Calculated properties

## rhombohedral Rb2InBiI6 (R3), at 4 GPa
PET-OMAD-S (machine-learned potential) results
volume: 36.3 Å³/atom

## trigonal TiRuV2N4 (P3m1)
TPSS results
volume: 10.7 Å³/atom